Within PBEsol (partly with r2SCAN force constants) + T-matrix and Boltzmann transport, a Li dopant on an Al site in wurtzite aluminum nitride (direction-averaged, defect charge -2, carrier-phonon scattering not included) (remark: the same calculation in r2SCAN missed its lab check on dopants that give free carriers; the defect's scattering is probably a little low) is found to have a phonon thermal conductivity at room temperature and a defect density of 1 × 10¹⁷ cm⁻³ of 312 W/(m·K), a lattice thermal conductivity (LTC) with 1 × 10^18 defects/cm^3 at room temperature of 310 W/(m·K), a lattice thermal conductivity κ$_l$ (300 K, 1e19 defects/cm³) of 292 W/(m·K), a lattice thermal conductivity at room temperature for a defect concentration of 1 × 10²⁰ cm⁻³ of 200 W/(m·K) and a phonon heat conductivity for 1 × 10²¹ defects per cubic centimeter at room temperature of 76.6 W/(m·K). V on C's site in 3C-SiC (F-43m) (charge +3, V relaxed off the site, like an interstitial beside a vacancy, no free-carrier scattering) was studied in HSE06 (partly with r2SCAN force constants) + T-matrix and Boltzmann transport (remark: the same calculation in r2SCAN missed its lab check on dopants that give free carriers; the defect's scattering is probably a little low; may not be converged in the phonon mesh; rough, as it's largely extrapolated to long waves), where its phonon heat conductivity for 1 × 10²¹ defects per cubic centimeter at room temperature equals 66.4 W/(m·K). Within r2SCAN + T-matrix and Boltzmann transport, a Ce dopant on an Al site in sapphire (alumina) (direction-averaged, q = +1, n$_{def}$ = 1e20 cm⁻³, carrier-phonon scattering not included) (remark: this method missed its lab check on dopants that give free carriers; the defect's scattering is probably a little low; may not be converged in the phonon mesh) is found to have a lattice thermal conductivity (T = 300 K, boundary mean free path Λ$_b$ = 20 nm) of 10.4 W/(m·K), a lattice thermal conductivity (T = 300 K, boundary mean free path Λ$_b$ = 100 nm) of 15.5 W/(m·K) and a lattice thermal conductivity (T = 300 K, boundary mean free path Λ$_b$ = 1000 nm) of 21.4 W/(m·K). Al on Ga's site in ZnInGaO4 (R3m) (ordered model, neutral, 1e20 defects/cm³) was studied in HSE06 (partly with r2SCAN force constants) + T-matrix and Boltzmann transport (remark: the same calculation in r2SCAN missed its lab check; the real, disordered material conducts heat much less well), where its lattice thermal conductivity perpendicular to the c axis at room temperature equals 27.3 W/(m·K) and its c-axis lattice thermal conductivity κ$_L$ at room temperature equals 19.4 W/(m·K).